Calculated properties

compound, symmetry, method, remark, enthalpy of mixing ΔH_mix with respect to pure R-3m antimony and R-3m germanium [meV per atom]
Ge7Sb, R3m, MACE-MPA-0 (machine-learned potential), doubtful: the cell and its end members may not have kept one structure, 28.66